With r2SCAN ΔSCF on HSE06 geometries, we obtain for a Ga atom (bonded to 4 N at 1.86 to 2.00 Å; 1.9 Å from the defect's centre; 1.6 Å into the Al0.25Ga0.75N from the interface at the N face (000-1) of Al0.25Ga0.75N) at an N dangling bond (backed by three Ga) (charge -1; 1.0 Å into the Al0.25Ga0.75N from the interface at the N face (000-1) of Al0.25Ga0.75N) in a stack of Al2O3 on Al0.25Ga0.75N(0001) (remark: atoms' shifts narrowly missed their lab check; one small model of the interface; the glass has partly ordered) a Ga 2p BE shift vs. the same atom without the defect of -0.93 eV.